Computed values

## isolated AlN(10-10) slab of 6 cation planes built from the P6_3mc wurtzite phase, 1 adsorbed H$_2$O per face in a 2×1 cell (31 Å²)
r2SCAN+rVV10 results
remark: not checked against measurements
separation of cation layers 1 and 2 (layer 1 outermost, mean of the two faces): 2.689 Å
separation of cation layers 2 and 3 (layer 1 outermost, mean of the two faces): 2.684 Å
separation of cation layers 3 and 4 (layer 1 outermost, mean of the two faces): 2.686 Å

## unsupported 8-cation-layer HfO$_2$ (-101) slab cleaved from the monoclinic P21/c phase, H$_2$O adsorbed on both faces, 4 per 35 Å² on each
r2SCAN+rVV10 results
remark: not checked against measurements
separation of cation layers 1 and 2 (layer 1 outermost, mean of the two faces): 1.895 Å
separation of cation layers 2 and 3 (layer 1 outermost, mean of the two faces): 1.994 Å
separation of cation layers 3 and 4 (layer 1 outermost, mean of the two faces): 1.973 Å
separation of cation layers 4 and 5 (layer 1 outermost, mean of the two faces): 1.965 Å

## freestanding anatase (I41/amd) TiO$_2$ (001) slab with 6 cation layers, 2×2 cell of area 57 Å², 3 O on each side replaced one-for-one with NH
r2SCAN+rVV10 results
remark: not checked against measurements
separation of cation layers 1 and 2 (layer 1 outermost, mean of the two faces): 2.304 Å
separation of cation layers 2 and 3 (layer 1 outermost, mean of the two faces): 2.379 Å
separation of cation layers 3 and 4 (layer 1 outermost, mean of the two faces): 2.387 Å

## (111) slab in vacuum with 5 cation layers cleaved from bulk cubic ZrO$_2$ (space group P-43m), H$_2$O adsorbed on both faces, 4 per 45 Å² on each
r2SCAN+rVV10 results
remark: not checked against measurements; the film left that phase as it relaxed, and what it became depends on the search; some molecules are loosely bound and turn easily; sensitive to the arrangement of H
out-of-plane distance between metal-ion layers 1 and 2, numbered from the termination with the higher vacuum level: 3.022 Å
out-of-plane distance between metal-ion layers 2 and 3, numbered from the termination with the higher vacuum level: 2.997 Å
out-of-plane distance between metal-ion layers 3 and 4, numbered from the termination with the higher vacuum level: 2.994 Å
out-of-plane distance between metal-ion layers 4 and 5, numbered from the termination with the higher vacuum level: 3.017 Å

## freestanding ZnO thin film with (110) surfaces and 5 cation layers derived from the Fm-3m rocksalt structure, pristine surface
r2SCAN+rVV10 results
remark: not checked against measurements
separation of cation layers 1 and 2 (layer 1 outermost, mean of the two faces): 1.319 Å
separation of cation layers 2 and 3 (layer 1 outermost, mean of the two faces): 1.582 Å

## isolated GaN(10-10) slab of 6 cation planes built from the P6_3mc wurtzite phase, 3 adsorbed HF per face in a 2×1 cell (33 Å²)
r2SCAN+rVV10 results
remark: not checked against measurements
separation of cation layers 1 and 2 (layer 1 outermost, mean of the two faces): 2.752 Å
separation of cation layers 2 and 3 (layer 1 outermost, mean of the two faces): 2.754 Å
separation of cation layers 3 and 4 (layer 1 outermost, mean of the two faces): 2.755 Å

## T-phase (P42/nmc) Hf$_{0.5}$Zr$_{0.5}$O$_2$ (112) film with 8 layers of metal ions and vacuum on both sides, hkl relative to a 3.6 Å × 3.6 Å × 5.2 Å cell, alternating Hf and Zr cation planes, each surface covered with 5 H$_2$O per 37 Å² cell
r2SCAN+rVV10 results
remark: not checked against measurements; the film left that phase as it relaxed, and what it became depends on the search
separation of cation layers 1 and 2 (layer 1 outermost, mean of the two faces): 1.621 Å
separation of cation layers 2 and 3 (layer 1 outermost, mean of the two faces): 2.035 Å
separation of cation layers 3 and 4 (layer 1 outermost, mean of the two faces): 1.607 Å
separation of cation layers 4 and 5 (layer 1 outermost, mean of the two faces): 2.042 Å

## unsupported 6-cation-layer slab model of the (100) surface of cubic fluorite CeO$_2$ (Fm-3m), H$_2$O adsorbed on both faces, 1 per 29 Å² on each
r2SCAN+rVV10 results
remark: not checked against measurements
separation of cation layers 1 and 2 (layer 1 outermost, mean of the two faces): 2.702 Å
separation of cation layers 2 and 3 (layer 1 outermost, mean of the two faces): 2.717 Å
separation of cation layers 3 and 4 (layer 1 outermost, mean of the two faces): 2.714 Å

## freestanding MgO thin film with (110) surfaces and 10 cation layers derived from the Fm-3m rocksalt structure, ε$_∥$ = +2% (biaxial), no surface passivation
r2SCAN+rVV10 results
remark: not checked against measurements
separation of cation layers 1 and 2 (layer 1 outermost, mean of the two faces): 1.248 Å
separation of cation layers 2 and 3 (layer 1 outermost, mean of the two faces): 1.582 Å
separation of cation layers 3 and 4 (layer 1 outermost, mean of the two faces): 1.425 Å
separation of cation layers 4 and 5 (layer 1 outermost, mean of the two faces): 1.490 Å
separation of cation layers 5 and 6 (layer 1 outermost, mean of the two faces): 1.453 Å

## a free-standing (10-11) film of 4 cation layers cut from hexagonal (P-3m1) La2O3, indexed on a 3.9 × 3.9 × 6.1 Å cell, bare
r2SCAN+rVV10 results
remark: not checked against measurements
separation of cation layers 1 and 2 (layer 1 outermost, mean of the two faces): 2.987 Å
separation of cation layers 2 and 3 (layer 1 outermost, mean of the two faces): 2.904 Å

## (100) slab in vacuum with 4 cation layers cleaved from bulk θ-Al$_2$O$_3$ (space group C2/m), clean slab, indexed to a 11.8 × 2.9 × 5.6 Å bulk cell
r2SCAN+rVV10 results
remark: not checked against measurements
separation of cation layers 1 and 2 (layer 1 outermost, mean of the two faces): 2.838 Å
separation of cation layers 2 and 3 (layer 1 outermost, mean of the two faces): 2.824 Å